Simulation summary

- La2TeI2 (R-3m, No. 166): r²SCAN+D4 net magnetic moment 0.0 μB per atom
- Sc3Se2S2 (C2/m, No. 12), (3 1 -1)-oriented surface: DFT (PBEsol) surface energy 0.5 J/m²
- TaNbSe (P4/nmm): r²SCAN+rVV10 calculated band gap 0.0 eV
- CsLa3O5 (Pnma, No. 62): HSEsol calculated least direct gap 5.10 eV, calculated band gap with spin-orbit coupling 4.97 eV, density 5.60 g/cm³, energy above competing phases 59 meV/atom